DFT (PBEsol) run on equiatomic cobalt-iron (CoFe) in Pm3̄m, cubic, pure shear stress on the (110) plane in the [11̄1] direction finished: strain perpendicular to the slip plane at a shear strain of 1.4% = 0.0 %, strain perpendicular to the slip plane at a shear strain of 3.5% = 0.1 %, strain perpendicular to the slip plane at a shear strain of 7% = 0.3 %, strain perpendicular to the slip plane at a shear strain of 10.5% = 0.6 %, strain perpendicular to the slip plane at a shear strain of 14% = 1.1 %, strain perpendicular to the slip plane at a shear strain of 16.2% = 1.3 %
r2SCAN meta-GGA run on aluminium nitride (AlN) in P6₃mc, hexagonal, ordered alloy formed by replacing 1 out of every 8 N atoms with Bi, hexagonal wurtzite, P3m1-symmetric Al₈N₇Bi cell with no net charge, shear deformation in the (101̄0)[1̄21̄0] system, otherwise stress-free finished: strain perpendicular to the slip plane at a shear strain of 15.5% = 2.2 %, strain perpendicular to the slip plane at a shear strain of 17.5% = 2.6 %
r2SCAN meta-GGA run on cobalt disilicide (CoSi₂) in Fm3̄m, cubic, cubic fluorite, shear plane (110), shear direction [11̄0], all other σ_ij = 0 finished: strain perpendicular to the slip plane at a shear strain of 1.4% = 0.0 %, strain perpendicular to the slip plane at a shear strain of 3.5% = 0.1 %, strain perpendicular to the slip plane at a shear strain of 7% = 0.3 %, strain perpendicular to the slip plane at a shear strain of 10.5% = 0.7 %, strain perpendicular to the slip plane at a shear strain of 14% = 1.0 %, strain perpendicular to the slip plane at a shear strain of 17.5% = 1.5 %
r2SCAN meta-GGA run on boron monoarsenide (BAs) in F4̄3m, cubic, pure shear stress on the (001) plane in the [110] direction finished: strain perpendicular to the slip plane at a shear strain of 21% = 3.5 %, strain perpendicular to the slip plane at a shear strain of 24.5% = 4.8 %, strain perpendicular to the slip plane at a shear strain of 26.2% = 5.5 %, strain perpendicular to the slip plane at a shear strain of 26.7% = 5.8 %, strain perpendicular to the slip plane at a shear strain of 27.1% = 6.0 %, strain perpendicular to the slip plane at a shear strain of 27.6% = 6.3 %